Calculated properties

We ran B3LYP-D4/C-PCM on Si–Si oxidation by HO$_2$⁻(aq) in silicon modeled as the Si(SiH$_3$)$_3$-SiH$_3$ cluster (3 further explicit waters, etchant at 1 mol/L, multistep oxidation) (remark: this method missed its lab check) and found that its Gibbs energy rise at 25 °C (between the two points that set ωB97M-V's barrier) is 64.6 kJ/mol.

When aqueous Si-C hydrolysis of low-k OSG (cluster model Si(OSiH$_3$)$_3$-CH$_3$) (3 further explicit waters, in pure water, associative path) is calculated with B3LYP-D4/C-PCM (remark: this method missed its lab check), the Gibbs energy rise at 25 °C (between the two points that set ωB97M-V's barrier) is 221.9 kJ/mol.

When the In–As bond-breaking reaction of the InAs model cluster In(OH)$_2$(H$_2$O)-AsH$_2$ with AcOH in water (3 further explicit waters, etchant at 1 mol/L, a path on which the metal first binds the new group) is calculated with B3LYP-D4/C-PCM (remark: this method missed its lab check; the metal has fewer neighbors than in many solids, so may react far more easily than its film; the metal may hold too few waters; ωB97M-V's barriers on metals are below measured ones), the Gibbs energy rise at 25 °C (between the two points that set ωB97M-V's barrier) is 91.3 kJ/mol.

We ran B3LYP-D4/C-PCM on OH⁻ attack on a Si(CH$_3$)(OH)$_2$-NHSiH$_3$ cluster representing SiCN with Si–N bond rupture in aqueous medium (3 further explicit waters, etchant at 1 mol/L, associative path) (remark: this method missed its lab check; ωB97M-V's Si-N barriers are far below those from measured etch rates) and found that its Gibbs energy rise at 25 °C (between the two points that set ωB97M-V's barrier) is 82.3 kJ/mol.

We ran B3LYP-D4/C-PCM on the wet-etch step in which aqueous F⁻ breaks the Ge-Si bond of the SiGe cluster model GeH(SiH$_3$)F-SiH$_3$ (3 further explicit waters, etchant at 1 mol/L, associative path) (remark: this method missed its lab check; ωB97M-V's barriers for Ge and SiGe are far above those from measured etch rates) and found that its Gibbs energy rise at 25 °C (between the two points that set ωB97M-V's barrier) is 161.1 kJ/mol.

When the aqueous cleavage of the Si-O bond of Si(OH)3-OH by HF2⁻ with NH4⁺ (3 further explicit waters, etchant at 1 mol/L, its parts already together, associative path) is calculated with B3LYP-D4/C-PCM (remark: this method missed its lab check), the Gibbs energy rise at 25 °C (between the two points that set ωB97M-V's barrier) is 47.1 kJ/mol.

We ran B3LYP-D4/C-PCM on the aqueous cleavage of the B-O bond of B(OH)2-OB(OH)2 (a cluster model of B2O3) by HF with H3O⁺ (3 further explicit waters, etchant at 1 mol/L, its parts already together, associative path) (remark: this method missed its lab check) and found that its Gibbs energy rise at 25 °C (between the two points that set ωB97M-V's barrier) is 50.1 kJ/mol.

We ran B3LYP-D4/C-PCM on the aqueous cleavage of the Si-C bond of Si(OH)3-CH2OH (a cluster model of a low-k film, as made or after a plasma) by HF2⁻ (3 further explicit waters, etchant at 1 mol/L, associative path) (remark: this method missed its lab check; B3LYP-D4 and ωB97M-V disagree, so the saddle may be misplaced) and found that its Gibbs energy rise at 25 °C (between the two points that set ωB97M-V's barrier) is 167.4 kJ/mol.